{"formula": "monoclinic AgCu8In3", "sg": "Cm", "case": "neutral In vacancy defect (VIn) (next to 3 Ag, 12 Cu and 1 In), vs. pure elements, 36 atoms/cell", "xc": "DFT (LDA)", "remark": "doubtful: it includes the strain energy of another functional's geometry", "formation enthalpy [eV]": 2.0}
{"formula": "Mg4Au2Zn", "sg": "R-3m", "case": "neutral Mg vacancy (13-fold site), 28-atom cell, from the pure elements", "xc": "SevenNet-l3i5 (machine-learned potential)", "formation enthalpy [eV]": 0.8}
{"formula": "rhombohedral CoFe7", "sg": "R-3m", "case": "neutral Fe vacancy defect (VFe) (site 3 of 4), Co-rich environment, 32 atoms per supercell", "xc": "DFT (r2SCAN)", "formation enthalpy [eV]": 1.8}
{"formula": "trigonal S5Se3VW3", "sg": "P3m1", "case": "neutral W vacancy defect (Va_W) (site 2 of 3), vs. pure elements, 36 atoms/cell", "xc": "DFT (r2SCAN)", "remark": "doubtful: it includes the strain energy of another functional's geometry", "formation enthalpy [eV]": 5.8}
{"formula": "tetragonal Cu2LaMg6", "sg": "P4/mmm", "case": "neutral Mg-on-La antisite (MgLa), vs. pure elements, 72 atoms/cell", "xc": "SOGGA11", "remark": "doubtful: it includes the strain energy of another functional's geometry", "formation enthalpy [eV]": 0.8}
{"formula": "ZnAl", "sg": "P4/nmm", "case": "neutral Al vacancy, 32-atom cell, Zn-rich", "xc": "DFT (r2SCAN)", "formation enthalpy [eV]": 0.6}
{"formula": "orthorhombic Ga3InP3Sb", "sg": "Pmm2", "case": "neutral interstitial Ga (Ga_i), vs. pure elements, 32 atoms/cell", "xc": "hybrid DFT (HSE06)", "remark": "doubtful: it includes the strain energy of another functional's geometry", "formation enthalpy [eV]": 3.2}
{"formula": "monoclinic CoCNO2H5Cl2", "sg": "C2/c", "case": "neutral Cl vacancy defect (VCl), vs. pure elements, 48 atoms/cell", "xc": "rVV10", "remark": "doubtful: the cell isn't fully relaxed", "formation enthalpy [eV]": 2.5}
{"formula": "Y8Ge5Te", "sg": "I-4", "case": "neutral C interstitial, 28-atom cell, from the pure elements", "xc": "r²SCAN+SOC", "remark": "doubtful: it includes the strain energy of another functional's geometry", "formation enthalpy [eV]": 0.7}
{"formula": "orthorhombic Ag2BS4Sb", "sg": "Pmn21", "case": "neutral B vacancy defect (VB), vs. pure elements, 32 atoms/cell", "xc": "hybrid DFT (HSE06)", "remark": "doubtful: it includes the strain energy of another functional's geometry", "formation enthalpy [eV]": 2.6}
{"formula": "orthorhombic Co2Cu5Ni", "sg": "Pmm2", "case": "neutral Cu-on-Co antisite (CuCo) (site 2 of 2), vs. pure elements, 32 atoms/cell", "xc": "DFT (r2SCAN)", "formation enthalpy [eV]": 0.0}
{"formula": "orthorhombic IrRu5V2", "sg": "Amm2", "case": "neutral Ru-on-vanadium antisite (Ru_V) (site 2 of 2), vs. pure elements, 32 atoms/cell", "xc": "DFT-PBEsol", "formation enthalpy [eV]": 0.3}
{"formula": "Rb2KPdF6", "sg": "I4/m", "case": "neutral F interstitial, 30-atom cell, from the pure elements", "xc": "r²SCAN+SOC", "formation enthalpy [eV]": -1.3}
{"formula": "rhombohedral O12ReSc6", "sg": "R-3", "case": "neutral O vacancy defect (VO) (3-fold site), vs. pure elements, 38 atoms/cell", "xc": "DFT-PBEsol", "remark": "doubtful: the cell isn't fully relaxed", "formation enthalpy [eV]": 4.5}
{"formula": "BaLa2Mn2O7", "sg": "I4/mmm", "case": "neutral Mn vacancy, 24-atom cell, from the pure elements", "xc": "r²SCAN+rVV10", "formation enthalpy [eV]": 4.6}
{"formula": "ZrTi3N", "sg": "Pm-3m", "case": "neutral Zr vacancy, 35-atom cell, from the pure elements", "xc": "hybrid DFT (HSE06)", "remark": "doubtful: it includes the strain energy of another functional's geometry", "formation enthalpy [eV]": 2.4}